Compound  Symmetry  Functional  HSE06-D4 adsorption energy of CO [eV]
CsS2Tb (0001)  P63/mmc, no. 194  the study of adsorption in HSE06+D4 (starting from r²SCAN+rVV10's structures)  -0.40